Simulation summary

When Ga<sub>2</sub>TeSe<sub>2</sub> (P1, triclinic) is calculated with DFT (PBEsol), the E<sub>f</sub> is -0.46 eV atom⁻¹.

We ran GAM on intermetallic HfTa<sub>5</sub>W<sub>6</sub> (Immm, orthorhombic) and found that its density of states N(E) averaged over approximately E<sub>F</sub> ± 0.4 eV is 0.902 states/eV per atom.

We ran DFT (r2SCAN) on V<sub>Cu</sub><sup>0</sup> in Y<sub>2</sub>MnCuC (yttrium manganese copper carbide) (P4/mmm, tetragonal) (30-atom host supercell, chemical potentials taken from the elemental phases) (remark: not the ground state) and found that its energy of formation is 1.01 eV.

We ran HISS on SrPdIn (P-62m) (remark: doubtful) and found that its density of states N(E) averaged over approximately E<sub>F</sub> ± 0.2 eV is 0.424 states/eV per atom.

We ran DFT (PBEsol) on Ag<sub>Cd</sub> in MgCd<sub>3</sub>Zn<sub>2</sub>O<sub>6</sub> (magnesium cadmium zinc oxide) (R3, rhombohedral) (on 1 of 12 sublattice sites) and found that its total magnetization of the cell is 1 μB and its largest local magnetic moment (spin contribution) is 0.269 μB.

We ran v2-sregTM on VNbO<sub>4</sub> (vanadium niobium oxide) (P2/c, monoclinic) and found that its magnetic moment per atom is 0.33 μ_B/atom.

We ran DFT (PBEsol) on intermetallic MgLaNiAl (Cmc2<sub>1</sub>, orthorhombic) and found that its density of states N(E) averaged over approximately E<sub>F</sub> ± 0.2 eV is 0.431 states/eV per atom, its Hill shear modulus is 39.84 GPa, its VRH-averaged elastic modulus E is 100.7 GPa, its Poisson's ratio (Voigt–Reuss–Hill average) is 0.264, its polycrystalline longitudinal sound velocity is 4.881 km s⁻¹ and its aggregate shear-wave velocity V<sub>S</sub> is 2.763 km s⁻¹.

We ran PET-OMAD-S (machine-learned potential) on intermetallic ScPt<sub>2</sub>Zn (P4/mmm, tetragonal) and found that its volume is 15.6 Å³ per atom.

We ran SevenNet-l3i5 (machine-learned potential) on S<sub>F</sub> in SrCuF<sub>4</sub> (strontium copper fluoride) (I4/mcm, tetragonal) (on 1 of 16 sublattice sites) and found that its substitutional energy is 4.47 eV.

When the (100) facet of ScCuSSe (C2/m, monoclinic) (film thickness 12.4 Å) is calculated with DFT (r2SCAN), the calculated VBM–CBM gap is 0.93 eV.

We ran hybrid DFT (HSE06) on S<sub>O</sub> in delafossite YCuO<sub>2</sub> (R-3m, rhombohedral) (on 1 of 26 sublattice sites) and found that its substitutional energy is 2.79 eV.

We ran r2SCAN+SOC on Ca10LiIn (P-1) (remark: doubtful: it includes the strain energy of another functional's geometry) and found that its enthalpy of mixing ΔH<sub>mix</sub> from the C2/m end members Ca<sub>5</sub>In and Ca<sub>5</sub>Li is -1.773 meV atom⁻¹.

We ran PET-OMat-S (machine-learned potential) on Pd<sub>Sc</sub><sup>0</sup> (site 1 of 2) in intermetallic Sc<sub>3</sub>NbPd<sub>12</sub> (P4/mmm, tetragonal) (32-atom host supercell, chemical potentials taken from the elemental phases) and found that its energy of formation is 3.27 eV.

We ran hybrid DFT (HSE06) on intermetallic Au<sub>2</sub>CuAg<sub>3</sub>In<sub>8</sub> (P1, triclinic) and found that its calculated VBM–CBM gap is 0.00 eV.

When intermetallic Fe<sub>3</sub>Co<sub>5</sub>Pt (Imm2, orthorhombic) is calculated with DFT (r2SCAN), the E<sub>f</sub> is -0.05 eV atom⁻¹.

When NbMo<sub>3</sub>S<sub>2</sub>Se<sub>6</sub> (P-6m2, hexagonal) is calculated with HSE06+D3(BJ), the density of states N(E) averaged over approximately E<sub>F</sub> ± 0.4 eV is 0.158 states/eV per atom.

When AgZn<sub>2</sub>GaSe<sub>4</sub> (silver zinc gallium selenide) (Fmm2, orthorhombic) is calculated with r2SCAN+D3(BJ), the hole effective mass m<sub>h</sub>* harmonically averaged over directions is 0.305 m_e.

When CaAg<sub>2</sub>GeF<sub>8</sub> (Cmmm, orthorhombic) is calculated with DFT-LDA (remark: doubtful), the hole effective mass m<sub>h</sub>* harmonically averaged over directions is 5.138 m_e.

When the (11-20) facet of Nb<sub>4</sub>GeC<sub>2</sub>Sb (P-6m2, hexagonal) (film thickness 4.9 Å) is calculated with DFT (PBEsol), the E<sub>vac</sub> − E<sub>F</sub> is 4.07 eV.

We ran hybrid DFT (HSE06) on the (10-10) surface of Ca2Pd3Sb (P63/mmc) (14.5 Å film) and found that its density of states N(E) averaged over approximately E<sub>F</sub> ± 0.2 eV is 0.377 states/eV per atom.

We ran hybrid DFT (HSE06) on Mg<sub>Hf</sub><sup>0</sup> in intermetallic MgHf<sub>2</sub>Pd<sub>9</sub> (P4/mmm, tetragonal) (24-atom host supercell, chemical potentials taken from the elemental phases) (remark: doubtful: it includes the strain energy of another functional's geometry) and found that its energy of formation is 2.06 eV.

We ran DFT (r2SCAN) on Zn<sub>Hg</sub> (9-fold site) in intermetallic CsHg (P-1, triclinic) (on 1 of 16 sublattice sites) and found that its density of states N(E) averaged over approximately E<sub>F</sub> ± 0.4 eV is 0.709 states/eV per atom.

We ran DFT (r2SCAN) on BaSrLa2Cu2S6 (Amm2) and found that its volume is 24.5 Å³ per atom.

When the (100) facet of intermetallic YNi<sub>2</sub>Al<sub>2</sub> (I4/mmm, tetragonal) (film thickness 4.0 Å) is calculated with DFT (r2SCAN), the surface energy σ is 1.54 J/m².